[HISS] La2Rh4AuAs3 [P-4m2] (remark: doubtful: the average over energy may be far from the value at the Fermi level itself, and can even change the other way): electronic DOS in a window of about ±0.4 eV centered on the Fermi energy = 0.333 states/eV per atom
[r²SCAN] stannite copper cadmium tin sulfide, Bi substitutional on Cu (Bi_Cu), 1 in 8: substitution energy = 2.42 eV
[PBEsol] Al2Ga2P3Sb [Cm]: atomic volume = 22.2 Å^3/atom
[HSE06] Zr2Ti2C3 [C2/m], (001) surface, 10.5 Å film: electronic DOS in a window of about ±0.2 eV centered on the Fermi energy = 0.537 states/eV per atom
[HSE06+D3(BJ)] Sb6SSe3Te5 [P1], neutral native Te interstitial (Te_i), 30-atom cell: calculated maximum bandgap in the neighbourhood of the Fermi energy = 0.622 eV, calculated E_LUMO − E_HOMO = 0.622 eV
[TM] SrMgAu2Ge2 [P-3m1], (11-20) surface, 6.6 Å film: E_vac − EF = 3.55 eV
[HSE06] SrTeO4, (100) film, about 8 Å thick, with S for the outermost O: electron affinity = 5.49 eV
[LDA] ordered HgSe0.6Te0.4 [Imm2], (100) surface, 8.9 Å film (remark: doubtful: the cells may differ in a second way, such as a distortion that only some of them made, so their differences needn't come from the stated change): calculated minimum vertical band gap = 0.705 eV
[r²SCAN-L] Co2NiAg [I4/mmm], Pb substitutional on Ag (Pb_Ag), 1 in 9: electronic DOS in a window of about ±0.4 eV centered on the Fermi energy = 1.071 states/eV per atom, spin polarization ratio near the Fermi energy = -70.54 %, largest atomic spin magnetic moment = 1.853 μB
[r²SCAN] In3GaAl2AsSb5 [P1]: atomic volume = 30.9 Å^3/atom
[PET-OMat-S (machine-learned potential)] YCo4Sn2Ge4 [I-42m]: VRH shear modulus G = 58.57 GPa, VRH-averaged elastic modulus E = 150.8 GPa, second-order elastic constant C11 = 223.1 GPa, second-order elastic constant C12 = 46.98 GPa, second-order elastic constant C13 = 77.34 GPa, second-order elastic constant C33 = 215.6 GPa
[r²SCAN] AgNiPtO4 [Imma], neutral vacant Ni site (Va_Ni), 28-atom cell (remark: doubtful): electronic DOS in a window of about ±0.4 eV centered on the Fermi energy = 0.388 states/eV per atom, spin polarization ratio near the Fermi energy = -28.54 %, net magnetic moment of the simulation cell (spin only) = 3.874 μB, largest atomic spin magnetic moment = 1.078 μB
[SOGGA11-X] Zn3Mo2O9 [P2_1/m], Ge substitutional on Zn (Ge_Zn) (site 2 of 3), 1 in 6: calculated maximum bandgap in the neighbourhood of the Fermi energy = 5.225 eV, calculated E_LUMO − E_HOMO = 5.225 eV
[MACE-MPA-0 (machine-learned potential)] BaTaSe3 [P6_3/mmc]: ΔEf = -1.29 eV atom⁻¹
[HSE06] AgInZrTe3 [P21/m], (010) surface, 8.2 Å film (remark: doubtful: it includes the strain energy of another functional's geometry): surface energy γ = 0.30 J/m2
[PBEsol] ScCo [Pm-3m], (110) surface, 13.0 Å film (remark: doubtful): E_vac − EF = 3.92 eV
[r²SCAN] Ca2CuF8 [C2/m], (100) surface, 4.4 Å film: surface energy γ = 0.65 J/m2
[HISS+SOC] BaSrF2 [R-3m], (11-20) surface, 8.8 Å film: E_vac − EF = 2.21 eV
[HSEsol] Y3NiGa3Si2 [P-62m]: calculated band gap = 0.00 eV
[HISS] BeSnSb2, (110) film, about 11 Å thick (on the ordered crystal's own axes): IP = 5.01 eV
[r²SCAN] Zr5NbCN5 [P4/mmm], neutral vacant N site (Va_N) (next to 1 Nb and 5 Zr), 48-atom cell, from the pure elements: defect formation energy = 3.35 eV
[HSE06] Pb4Sn4Se3Te5 [Cm]: calculated maximum bandgap in the neighbourhood of the Fermi energy = 0.568 eV, calculated E_LUMO − E_HOMO = 0.568 eV
[PBEsol] Sr2OPo [P4/nmm], (001) surface, 9.5 Å film: IP = 4.28 eV
[r²SCAN+D3(BJ)-ATM] HfRhAs [P-62m], (10-10) surface, 17.2 Å film: surface energy γ = 2.20 J/m2